Calculated properties

## Nb2 O11 Sr6 (P1, triclinic)
DFT-r2SCAN results
remark: signs depend on the cell's orientation
piezoelectric charge constant (d21): 0.8 pC/N
piezoelectric charge constant (d22): -1.6 pC/N
piezoelectric charge constant (d23): 0.7 pC/N
piezoelectric charge constant (d24): 0.0 pC/N
piezoelectric charge constant (d25): -1.8 pC/N
piezoelectric charge constant (d26): -0.6 pC/N